Calculated properties

Task: estimate the GGA-PBEsol result for Y3PbC in Pm-3m (+1.6% biaxial strain in the (110) plane).
Answer: volume per atom 23 Å³ per atom